DFT results

formula & space group & system & method & remark & result \\
\hline
Li12Ta3BiO16 (lithium tantalum bismuth oxide) & R3m & - & SCAN & doubtful: it includes the strain energy of another functional's geometry & ΔE_f -2.5 eV/atom \\
AgCuGeHgSe4 & I-4 & In_Hg defect, 1-in-4 replacement & r²SCAN+rVV10+SOC & doubtful: it includes the strain energy of another functional's geometry & ΔE_sub -0.3 eV \\
MgIn2HfO6 (magnesium indium hafnium oxide) & R3 & neutral v_O defect (site 1 of 2), 40-atom cell, μ_i = μ_i(pure element) & DFT-r2SCAN & - & defect formation enthalpy ΔH_f 4.8 eV \\
Sc3Ru2Co intermetallic & - & (110)-cut slab, ~9 Å thick ({110} of the parent cubic lattice), outermost Co replaced by Ni & DFT-HSE06 & - & computed bandgap energy 0.0 eV \\
ScFe4Si2 (scandium iron silicide) & P42/mnm & - & DFT (LDA) & - & DOS within ~0.4 eV of E_F 0.931 states/eV per atom; spin polarisation near the Fermi level -2.18 %; largest atomic spin magnetic moment 0.822 μ_B \\
CdInSbSe & R3m & - & DFT-r2SCAN & - & ΔE_f -0.5 eV/atom \\
C8Mg7N16Y & C2/m & middle dopant–dopant configuration & DFT-r2SCAN & - & minimum Y–Y separation 4.279 Å \\
YAg8 intermetallic & I4/mmm & (101) facet, film 7.6 angstroms in thickness & DFT-PBEsol & doubtful & DOS within ~0.2 eV of E_F 0.500 states/eV per atom \\